formula; space group; system; method; remark; result; experiment
ordered CuIn0.5Al0.5S2; I-4, No. 82; +2% biaxial strain in the (001) plane; PET-OMat-S (machine-learned potential); -; "strain energy 3.764 meV/atom; average of the two in-plane principal stresses (tension taken as positive) 1.473 GPa"; -
Ag4PdAuSn2; Pm, No. 6; on the lattice of Ag4PdNiSn2; PW91; -; theoretical bandgap 0.00 eV; -
PtNi5; Cmmm, No. 65; +2% uniaxial strain along [001]; BLYP; -; "average DOS within approximately ±0.2 eV of the Fermi level 1.627 states/eV per atom; electron spin polarization in an energy window around E_F -76.97 %; highest spin magnetic moment among all atomic sites 0.680 μB"; -
tin ditelluride (SnTe2); Fd-3m, No. 227; -; GGA-PBEsol; -; volume per atom 30.2 Å³/atom; -
ordered TaSi0.75Ge0.25; Pmmm, No. 47; -; TPSS; -; average DOS within approximately ±0.2 eV of the Fermi level 0.425 states/eV per atom; -
β′-CuZn; -; -; GGA-PBEsol; -; bulk modulus K 135 GPa; bulk modulus 116.2 GPa (298 K, adiabatic)
Al4As3PO16; I-4; +3% uniaxial strain along [001]; PBE+D3; -; theoretical minimum direct band gap 4.400 eV; -
PbHgSeTe; Pmm2; -; PBE0; doubtful: the step to a band edge, which was taken from another method's bands, may not hold here; theoretical minimum direct band gap 2.123 eV; -
WSeTe; -; sheet; WC; doubtful; electron affinity χ 3.98 eV; -
Al3B5As8; P3m1; -; PBE+D3; -; average DOS within approximately ±0.4 eV of the Fermi level 0.310 states/eV per atom; -
HfZrTi2O8; Pmm2; -; r2SCAN+SOC; -; theoretical bandgap 2.46 eV; -
gallium monosulfide (GaS); -; 2D sheet; GGA-PBEsol; -; "lattice constant a 3.568 angstrom; nearest-neighbor distance averaged over all atoms 2.331 angstrom; thickness t measured between outermost atomic centres 4.617 angstrom"; -
AlB5N3P3; C2, No. 5; -; HSE06@PBE; -; theoretical minimum direct band gap 2.622 eV; -
YAgOS; I-4m2, No. 119; at 4 GPa; GGA-PBE; -; lowest zone-centre optic mode frequency (negative when imaginary) -240.4 cm^-1; -
trihafnium tetranitride (Hf3N4); I-43d, No. 220; -; PW91; -; formation enthalpy -1.53 eV/atom; -
ordered W0.5Mo0.5Se2; -; 2D sheet, +3.6% uniaxial strain in its plane, at right angles to a shortest lattice vector; GGA-PBEsol; -; electron affinity χ 3.89 eV; -